At the DD-r²SCAN level, a vacancy on the silicon sublattice in alpha-quartz SiO$_{2}$ (space group P3$_{2}$21) (total spin moment of 1 μB in the -1 charge state and 0 μB in the -2 charge state, with a metastable structure in the -1 charge state) (remark: one charge is never the lowest (negative U); such values missed their lab check) shows a vertical luminescence energy for conduction-band electron capture, initial defect charge -1 of 3.22 eV, a vertical optical ionization energy, electron to the conduction band, initial charge state -2 of 6.12 eV, a vertical emission energy for recombination of a valence band hole with the defect in charge state -2 of 4.47 eV and a vertical absorption energy for exciting a valence band electron to the defect at charge -1 of 7.36 eV.
According to optB88-vdW//r²SCAN+rVV10, the reaction SiH2Cl2 → SiH2Cl* + Cl* on OH-terminated amorphous Al$_{2}$O$_{3}$ (7.2 OH nm⁻²) (1.11 nm² periodic slab model) (remark: r2SCAN+rVV10 missed its lab check on barriers; includes a surface proton's move; one patch of a glass that a learned potential made; other bonds change too; the slab has a lower form) has an activation barrier from the adsorbed state of 0.52 eV.
At the r²SCAN+rVV10 level, CaTiO$_{3}$ perovskite (coherent (001) epilayer on SrVO$_{3}$ substrate, SG P21/m) (remark: not checked against measurements) shows an ECoN(Ti) of 6, a maximum displacement d$_{max}$ of Ti from its ideal site of 0.00 Å and a maximum displacement d$_{max}$ of O from its ideal site of 0.44 Å.
At the rev-vdW-DF2 level, RuCl2(CO)2 adsorbed on the Ru(0001) surface shows a shortest bond from adsorbate Ru to surface Ru of 2.43 Å, a closest C(ads)–Ru(surf) contact of 2.05 Å, a closest Cl(ads)–Ru(surf) contact of 2.50 Å, a d_Ru–C of the adsorbed species of 2.01 Å, a d_C–O of the adsorbed species of 1.18 Å and a d_Ru–Cl of the adsorbed species of 2.63 Å.
According to r²SCAN-D4//ωB97X-D3(BJ), the gas-phase reaction Ru(chd)(CO)2 + SiH3NHSiH3 → RuH(N(SiH3)2)(chd)(CO)2 (second reactant: a molecular model of an imide bridge; surface modeled: silicon nitride; chd: 1,3-cyclohexadiene) (remark: not checked against measurements; part of the path wasn't followed, so the barrier may be higher) has an activation enthalpy ΔH‡ at 298 K for the singlet pathway from isolated reactants of 53.7 kJ mol⁻¹.
At the DD-PBE0 on HSE06 geometries level, a complex of the copper interstitial and substitutional zinc in Si (charge +1, spin 1, about C3v symmetry, nucleus: Si with 1 Zn at 2.27 Å and 3 Si at 2.33 Å, 4.11 Å from the atom with the most spin) (remark: the ground state is unsure; probably depends on the cell's size; the isotropic part lacks core polarization) shows an isotropic hyperfine constant a(²⁹Si) of 4.54 MHz and a ²⁹Si anisotropic HFCC A$_{aniso}$ (A∥ = A$_{iso}$ + 2A_aniso) of 0.87 MHz.
At the DFT-r2SCAN level, an O atom (bonded to 1 Ga and 3 Zn; 1.57 Å from the defect) at an O vacancy (charge +2; the missing O was bonded to 1 Ga and 3 Zn; nearest metals Zn at 2.1 Å, Ga at 2.3 Å, Zn at 2.5 Å, Zn at 2.6 Å and Zn at 3.1 Å) in In-Ga-Zn oxide (amorphous, 1:3:6 metal atomic ratio) (remark: not checked against measurements; a learned potential made the glass; includes a lasting rearrangement of the glass; without the cell's charged background, about 0.2 eV higher per unit of positive charge; with the core hole its sign may differ) shows an initial-state O 1s core-level binding energy shift relative to the O average in the defect-free film of 0.45 eV and a change in the atom's initial-state O 1s binding energy on introducing the defect of 0.43 eV.
At the optB88-vdW//rev-vdW-DF2 level, CH$_{3}$C(CH$_{3}$)NC(CH$_{3}$)O(ads) on Cu(111) (remark: the same calculation in rev-vdW-DF2 missed its lab check on binding energies) shows a ΔG$_{ads}$ (harmonic approximation, 200 °C, 10 Pa) of 0.64 eV, a ΔG$_{ads}$ (harmonic approximation, 300 °C, 10 Pa) of 0.96 eV and a ΔG$_{ads}$ (harmonic approximation, 400 °C, 10 Pa) of 1.27 eV.
At the ωB97X-D3(BJ) level, the gas-phase reaction Ni(allyl)Cp + AlH(CH$_{3}$)$_{2}$ → NiHCp + Al(CH$_{2}$CHCH$_{2}$)(CH$_{3}$)$_{2}$ shows a d(Ni-C) for the reacting bond of reactant 1 of 1.94 Å, a Mayer bond order (MBO) of the reactive Ni–C bond in the first reactant of 1.96, a Hirshfeld charge of Ni in the first reactant of 0.10 e, a separation between the Al and H atoms of the second reactant's reacting bond of 1.59 Å, a Mayer bond order of the second reactant's reacting aluminum–hydrogen bond of 0.94 and a Hirshfeld charge of the aluminum atom in the second reactant of 0.55 e.
According to r²SCAN + spin-orbit coupling, La$_{5}$Pb$_{3}$As (space group P6$_{3}$/mcm) (structure optimized with r2SCAN) (remark: its Fermi surface is small, so slight doping could change this greatly) has a Fermi velocity averaged over the Fermi surface of 1.51 ×10⁵ m/s.
According to DFT-PBEsol, (La, Ga) co-substituted perovskite SrTiO$_{3}$ (2 La on Sr sites and 2 Ga on Ti sites per 8 formula units) (SG Cm, 1 SQS, stress = 0, pseudocubic a ≤ b ≤ c) (remark: not checked against measurements) has a unit-cell dimension a of 3.871 Å, a unit cell parameter b of 3.894 Å, a lattice parameter c of 3.894 Å, a V$_{f}$.u. of 58.71 Å3, an average cation–anion–cation bond angle between linked octahedra of 166.9 ° and a largest cell-angle deviation Δθ$_{max}$ from 90° of 0.3 °.
According to optB88-vdW//rev-vdW-DF2, the reaction Hf(NH2)Cl4* → Hf(NH)Cl4* + H* on Hf/N-terminated HfN(100) (remark: this method puts whole depositions too far uphill; the program warned about an electronic state) has a reaction energy E$_{rxn}$, non-interacting separate adsorbates of -0.34 eV.
According to RPBE on r²SCAN geometries, a recoil event initiated on the silicon sublattice of SiGe (space group F$\bar{4}$3m) (144-atom simulation box at 0 K, individual trajectory at recoil energy 11.9 eV, 4 bonded Ge neighbours, impulse along [-1 1 0.2] at 43° to the direction towards one of them, Si atom 3.9 Å forward along the recoil axis and 0.5 Å off it) (remark: not checked against measurements) has an excess energy of the relaxed damaged cell over the undamaged cell of 5.64 eV.
According to ωB97M-V//PBE0-D3(BJ), the gas-phase reaction Zr(OMe)4(OMe2) → Zr(OMe)4 + Me2O (remark: not checked against measurements) has a ΔH$_{diss}$(298 K) of the bond of 45.7 kJ mol⁻¹, a free energy change ΔG for the reaction at 298 K, 1 bar of 4 kJ mol⁻¹, a free energy change ΔG for the reaction at 500 K, 1 bar of -25 kJ mol⁻¹ and a free energy change ΔG for the reaction at 700 K, 1 bar of -53 kJ mol⁻¹.
At the r²SCAN+rVV10 with HSE06 band edges level, Ta on Zn's site in ZnTe (space group F-43m) (remark: a charge may not be stable) shows a maximum stable charge state of 2 e.
According to DFT (LDA), planar-constrained hexagonal h-GaN with 8.33% of the cations replaced by Sc (-2% biaxial strain relative to the wurtzite phase's (0001) plane, one Ga$_{44}$Sc$_{4}$N$_{48}$ SQS cell) (remark: not checked against measurements) has an a-axis length of 3.116 Å and a lattice constant c of 5.456 Å.
At the transition-state theory on rev-vdW-DF2//r²SCAN+rVV10 level, the reaction SiMe2(nBu)(NMe2) → SiMe2(nBu)* + NMe2* (SiMe2(nBu)(NMe2) = butyl(dimethylamino)dimethylsilane) on W (110), bare (1.13 nm² supercell, gas pressure 10 Pa) (remark: this method missed its lab check on sticking probabilities; a lower path may exist; crowded by its periodic images; the product can fall back, so it assumes a further step that takes 1 s; with estimated vibrations) shows a common logarithm of the net per-site reaction rate in s⁻¹ at 150 °C, competition from other reactions ignored of 3.6, a common logarithm of the net per-site reaction rate in s⁻¹ at 250 °C, competition from other reactions ignored of 0.1, a common logarithm of the net per-site reaction rate in s⁻¹ at 350 °C, competition from other reactions ignored of -2.7 and a common logarithm of the net per-site reaction rate in s⁻¹ at 450 °C, competition from other reactions ignored of -4.7.
According to r²SCAN+rVV10, a freestanding HfO$_{2}$ membrane with (100) faces and 16 cation layers, derived from the tetragonal P42/nmc polymorph (3.6 x 3.6 x 5.2 Å reference cell for hkl, uncovered surfaces) (remark: not checked against measurements) has an effective coordination number (ECN) in cation layer 7 from the surface, top and bottom averaged of 6.7 and an effective coordination number (ECN) in cation layer 8 from the surface, top and bottom averaged of 6.75.
According to transition-state theory on HSE06-D3(BJ)//r²SCAN+rVV10, H2 adsorbed on amorphous Si3N4 with 4.3 NH2 and 4.3 NH per nm², carrying the product of Mo(PhEt)2 → Mo(PhEt)* + PhEt (1.16 nm² supercell, gas pressure 10 Pa) (remark: not checked against measurements; one patch of a glass that a learned potential made; the precursor's own reaction is doubtful; the slab has a lower form) has a log10 θ$_{eq}$ of the intact molecule at 250 °C, neglecting reactions of -7.5.
According to scalar-relativistic r²SCAN, the C–Fe pair (neutral atoms, isolated) (lowest state identified, spin-unrestricted SCF) has a net unpaired electron count at an internuclear distance of 0.9 Å of 2, a net unpaired electron count at an internuclear distance of 1 Å of 2, a net unpaired electron count at an internuclear distance of 1.1 Å of 2, a net unpaired electron count at an internuclear distance of 1.2 Å of 2, a net unpaired electron count at an internuclear distance of 1.3 Å of 2 and a net unpaired electron count at an internuclear distance of 1.4 Å of 2.
At the CCSD(T)//ωB97X-D3(BJ) level, the gas-phase ion-pair formation e⁻ + CH2I → CHI⁺ + H⁻ + e⁻ (remark: not checked against measurements) shows a thermodynamic threshold (T = 0 K) of 12.19 eV.
At the transition-state theory on rev-vdW-DF2//r²SCAN+rVV10 level, the reaction Ru(tmm)(CO)3 → Ru(tmm)(CO)2* + CO* (Ru(tmm)(CO)3 = tricarbonyl(trimethylenemethane)ruthenium) at a full inhibitor layer of acetylacetone (enol) (bound by Hacac → C5H7O2* + ½ H2; 3.4 per nm²) on clean TiN(100) (1.78 nm² supercell, gas pressure 10 Pa) (remark: not checked against measurements; from a constrained structure, not a true saddle; its electronic state is in doubt; with estimated vibrations) shows an activation energy of the reaction from the adsorbed state, from the local Arrhenius slope at 250 °C of 3.48 eV and a log10 k$_{fwd}$ (k$_{fwd}$ in s⁻¹, adsorbed reactant) at 250 °C of -22.3.
According to PBEsol ΔSCF on r²SCAN+rVV10 geometries, a Cl atom (bonded to Si, and to Ti of the surface; one of 2 alike) of intact adsorbed SiHCl3 on clean C54-TiSi$_{2}$(001) (adsorption density 0.64 nm⁻²) (remark: its lab check passed, but had no case like this; the thin slab distorts; the surface is metastable, as it has a lower form; at best metastable, as a reacted form is lower) has a Cl 2p3/2 core-level binding energy relative to E$_{F}$ (calibrated against one experimental peak) of 200.94 eV.
At the rev-vdW-DF2 level, Cu(dmap)2 adsorbed on Al-terminated θ-CuAl2(001) precovered with 21.9 Cu per nm² (1.83 nm² cell, dmap: 1-dimethylamino-2-propoxide) (remark: the surface itself rearranges; a bond is so stretched that an adsorbate may be little more than its pieces; the layer has a lower arrangement that the search missed; the layer is metastable) shows a shortest bond from adsorbate Cu to surface Cu of 2.41 Å, a closest O(ads)–Cu(surf) contact of 1.96 Å, a closest N(ads)–Cu(surf) contact of 2.09 Å, a d$_{max}$(C-C) within the adsorbate of 1.54 Å, a maximum C–O bond distance in the adsorbate of 1.43 Å and a d_Cu–N of the adsorbed species of 2.09 Å.
At the r²SCAN + dilute-defect thermodynamics level, Si vacancy in Pd2Si (space group P-62m) (site of multiplicity 1 and symmetry -62m) (remark: this method missed its lab check on diffusion in compounds; the crystal distorts easily, so it may depend on the cell) shows an Arrhenius formation energy at 300 °C at exact stoichiometry of 1.94 eV, an E$_{f}$^eff (300 °C, 0.2 at.% excess Pd) of 0.90 eV and an E$_{f}$^eff (300 °C, 0.2 at.% excess Si) of 2.56 eV.
At the RPBE-D3//r²SCAN+rVV10 level, SiH$_{4}$ adsorbed on the fluorinated wurtzite ZnO(10$\bar{1}$0) surface with a surface F density of 11.9 nm⁻² (molecular adsorption, coverage 0.75 nm⁻²) (remark: not checked against measurements; the surface is metastable, as it has a lower form) shows a binding energy to the surface (negative if bound) of -0.26 eV.
At the harmonic transition-state theory on r²SCAN+rVV10//rev-vdW-DF2 level, the reaction Mo((CH3)3CN)* → Mo(CH3C(CH2)(CH3)N)* + H* on Mo(111) (remark: the same calculation in rev-vdW-DF2 missed its lab check on barriers) shows a log10(k$_{f}$/s⁻¹) at 200 °C of 5.0, a log10(k$_{f}$/s⁻¹) at 300 °C of 6.3, a log10(k$_{f}$/s⁻¹) at 400 °C of 7.3 and a lg(k$_{rev}$/s⁻¹) at 300 °C, site-normalised, unit coverages of 3.7.
According to ωB97M-V//ωB97X-D3(BJ), the abstraction reaction InCl$_{3}$ + H → InCl$_{2}$ + HCl in the gas phase has a 298 K reaction enthalpy of -70.9 kJ mol⁻¹, a Gibbs free energy of reaction at 100 °C and 1 bar of -88.9 kJ mol⁻¹, a Gibbs free energy of reaction at 200 °C and 1 bar of -93.7 kJ mol⁻¹, a Gibbs free energy of reaction at 300 °C and 1 bar of -98.3 kJ mol⁻¹ and a Gibbs free energy of reaction at 400 °C and 1 bar of -102.7 kJ mol⁻¹.
According to DFT-PBEsol, antimony on the cobalt site in fluorite-type CoSi$_{2}$ (space group Fm$\bar{3}$m) (remark: not checked against measurements) has a ΔE$_{f}$ at a hydrostatic volume change ΔV/V$_{0}$ = -1.5% of 382 meV, a ΔE$_{f}$ at a hydrostatic volume change ΔV/V$_{0}$ = +1.5% of -372 meV, a ΔE$_{f}$ at -2% biaxial strain in the (001) plane of 390 meV, a ΔE$_{f}$ at +2% biaxial strain in the (001) plane of -412 meV, a strain-induced shift in formation energy, uniaxial stress along [100], ε = -1% of 58 meV and a strain-induced shift in formation energy, uniaxial stress along [100], ε = +1% of -62 meV.
At the DFT-r2SCAN level, a complex of a nitrogen interstitial and hafnium on the aluminum site in AlN (charge -2, Cs symmetry, local vibrational mode: the 3rd highest of 3, mostly of atoms other than the defect's N) shows a harmonic frequency ω of 1035 1/cm, a harmonic frequency calculated in the 72-atom host supercell with one k-point of 1026 1/cm, a harmonic wavenumber after ¹⁴N → ¹⁵N isotopic substitution at the defect N atom of 1033 1/cm and a harmonic wavenumber ν̃ with one nitrogen-14 atom 2.31 Å from the defect's nitrogen replaced by nitrogen-15 of 1009 1/cm.
At the r²SCAN+rVV10//rev-vdW-DF2 level, bond cleavage in SiH$_{3}$SiH$_{2}$SiH$_{2}$* to yield SiH$_{3}$SiH$_{2}$* and SiH$_{2}$* on the Si-terminated TiSi(210) slab (bulk cell with b < c < a) (remark: the same calculation in rev-vdW-DF2 missed its lab check; an adsorbate has partly split) shows an E$_{TS}$ − E$_{IS}$, with the adsorbed reactant as initial state of 0.83 eV.
According to DFT-r2SCAN, a Zn atom (bonded to 4 O; 3.02 Å from the defect) at an O vacancy holding one H (charge +1; as H on metal; the missing O was bonded to 2 Ga and 1 Zn; nearest metals Ga at 1.8 Å, Ga at 1.9 Å, Zn at 2.6 Å, Zn at 3.0 Å and Zn at 3.2 Å) in a-InGaZnO$_{4}$ (low density, 5.24 g/cc) (remark: not checked against measurements; a learned potential made the glass; without the cell's charged background, about 0.2 eV higher per unit of positive charge; with the core hole its sign may differ) has an initial-state Zn 1s core-level binding energy shift relative to the Zn average in the defect-free film of -0.15 eV and a change in the atom's initial-state Zn 1s binding energy on introducing the defect of 0.12 eV.